First-principles data

Q: What does SevenNet-0 (machine-learned potential) give for neutral V_Ge (next to 1 Ge and 3 Si) in ordered Si0.5Ge0.5 [R3m] (Ge-rich environment, 32 atoms per supercell)?
A: The formation enthalpy is 2.2 eV.

Q: What does DFT (PBEsol) give for neutral V_N (site 7 of 8) in ordered Si0.5Ge2.5N4 [Pm] (vs. pure elements, 28 atoms/cell) (remark: doubtful)?
A: The formation enthalpy is 4.4 eV.

Task: estimate the DFT (PBEsol) result for neutral Ca_i in CaCN2 [R-3m] (vs. pure elements, 32 atoms/cell).
Answer: formation enthalpy 1.8 eV

Task: estimate the WC result for a neutral Cd-on-Hg antisite in CdHgTe2 [R3m] (28-atom cell, from the pure elements) (remark: doubtful: it includes the strain energy of another functional's geometry).
Answer: formation enthalpy -0.3 eV

Task: estimate the DFT-LDA result for a neutral C vacancy (site 1 of 2) in Si2CGe [P3m1] (32-atom cell, from the pure elements) (remark: doubtful: it includes the strain energy of another functional's geometry).
Answer: formation enthalpy 1.1 eV

Task: estimate the DFT (PBEsol) result for a neutral Sc vacancy in ScAl2As3 [P-6m2] (24-atom cell, from the pure elements).
Answer: formation enthalpy 3.8 eV

Task: estimate the DFT-LDA result for neutral V_Sc in InSc2Y3N6 [P2/m] (vs. pure elements, 24 atoms/cell) (remark: doubtful: it includes the strain energy of another functional's geometry).
Answer: formation enthalpy 9.6 eV

Q: What does WC give for neutral F_i in cubic CaF2 (F-rich environment, 24 atoms per supercell)?
A: The formation enthalpy is 0.7 eV.

Task: estimate the r2SCAN meta-GGA result for neutral Se_S (site 1 of 3) in WNbS3Se [P3m1] (vs. pure elements, 24 atoms/cell) (remark: doubtful: it includes the strain energy of another functional's geometry).
Answer: formation enthalpy 0.5 eV

Q: What does DFT-LDA give for a neutral Te vacancy in Bi2Te2Se [R-3m] (35-atom cell, from the pure elements) (remark: doubtful: it includes the strain energy of another functional's geometry)?
A: The formation enthalpy is 1.7 eV.

Task: estimate the DFT (PBE) result for neutral V_Si (site 2 of 2) in SnSi2Ge3 [P3m1] (vs. pure elements, 24 atoms/cell).
Answer: formation enthalpy 2.0 eV

Q: What does r2SCAN meta-GGA give for neutral V_N (site 3 of 5) in ordered In0.4Ga0.6N [Cm] (vs. pure elements, 30 atoms/cell)?
A: The formation enthalpy is 1.5 eV.

Task: estimate the PET-OMat-S (machine-learned potential) result for a neutral N vacancy (site 3 of 6) in GaAl2N3 [P3m1] (48-atom cell, from the pure elements).
Answer: formation enthalpy 3.0 eV

Task: estimate the DFT (PBE) result for neutral V_Cd in greenockite (CdS) (S-rich environment, 36 atoms per supercell).
Answer: formation enthalpy 2.8 eV

Task: estimate the DFT (PBE) result for a neutral Zn vacancy in CdHgZnS3 [P3m1] (24-atom cell, from the pure elements).
Answer: formation enthalpy 3.7 eV

Task: estimate the PET-OMat-S (machine-learned potential) result for neutral Mg_Be (site 3 of 3) in Be3MgO4 [Cm] (vs. pure elements, 32 atoms/cell).
Answer: formation enthalpy 0.7 eV

Q: What does SevenNet-0 (machine-learned potential) give for neutral V_Te (site 1 of 6) in ZrBaTe6 [Amm2] (vs. pure elements, 32 atoms/cell) (remark: doubtful: it includes the strain energy of another functional's geometry)?
A: The formation enthalpy is -0.1 eV.

Q: What does MACE-MPA-0+D3(BJ) (machine-learned potential) give for neutral V_Al in AlScO3 [C2/m] (vs. pure elements, 30 atoms/cell)?
A: The formation enthalpy is 11.4 eV.

Task: estimate the PET-OMat-S (machine-learned potential) result for neutral Ge_Pb (next to 2 Ge and 2 Pb) in GePb2 [I-4m2] (Pb-rich environment, 30 atoms per supercell).
Answer: formation enthalpy -0.9 eV

Q: What does r2SCAN meta-GGA give for a neutral Sr interstitial in Sr2PdO3 [Immm] (30-atom cell, from the pure elements)?
A: The formation enthalpy is 2.5 eV.

Q: What does DFT (PBEsol) give for a neutral N vacancy (site 3 of 3) in Ga5AlN6 [P31m] (36-atom cell, from the pure elements)?
A: The formation enthalpy is 4.4 eV.

Task: estimate the r2SCAN meta-GGA result for neutral V_In in GaAl2InO6 [R3] (vs. pure elements, 40 atoms/cell).
Answer: formation enthalpy 8.4 eV

Q: What does DFT (PBEsol) give for neutral V_C in Ti2CN [P-1] (vs. pure elements, 32 atoms/cell)?
A: The formation enthalpy is 0.7 eV.

Q: What does DFT-LDA give for neutral V_Ni (site 4 of 4) in Ni4CoTi3Si4 [Pm] (vs. pure elements, 24 atoms/cell) (remark: doubtful: it includes the strain energy of another functional's geometry)?
A: The formation enthalpy is 2.6 eV.

Q: What does DFT (PBEsol) give for neutral Si_Ge (site 2 of 2) in SiGe2N4 [P2_1/m] (vs. pure elements, 28 atoms/cell)?
A: The formation enthalpy is -2.3 eV.

Q: What does DFT (PBE) give for neutral P_Cu in CuP2 [P2_1/c] (P-rich environment, 24 atoms per supercell)?
A: The formation enthalpy is 2.1 eV.

Q: What does DFT-LDA give for neutral V_O (next to 1 Ir, 1 Ru and 1 W) in Ir2RuWO8 [Cmmm] (vs. pure elements, 24 atoms/cell) (remark: doubtful: it includes the strain energy of another functional's geometry)?
A: The formation enthalpy is 4.5 eV.

Q: What does MACE-MPA-0+D3(BJ) (machine-learned potential) give for neutral V_Se (2-fold site) in Sb2Se3 [Pnma] (Sb-rich environment, 40 atoms per supercell)?
A: The formation enthalpy is 0.8 eV.

Task: estimate the PBEsol+D3 result for neutral V_In (next to 1 As and 3 Sb) in Ga2In3As3Sb2 [Cm] (vs. pure elements, 30 atoms/cell) (remark: doubtful: it includes the strain energy of another functional's geometry).
Answer: formation enthalpy 1.8 eV

Q: What does WC give for neutral V_Cu in Cu3AuMg2 [R-3m] (biaxial ε_∥ = -0.75% in (0001) ({111} in cubic indices), 24 atoms/cell, μ_i from the pure elements) (remark: doubtful: it includes the strain energy of another functional's geometry)?
A: The formation enthalpy is 1.1 eV.

Task: estimate the DFT (PBE) result for neutral H_i in W2Nb [I4/mmm] (27-atom supercell at -1.6% equibiaxial strain parallel to (001), Nb-rich growth conditions).
Answer: formation enthalpy 0.2 eV

Task: estimate the DFT (PBEsol) result for neutral V_Si (4-fold site) in SiC [C2/m] (Si-rich environment, 48 atoms per supercell).
Answer: formation enthalpy 2.3 eV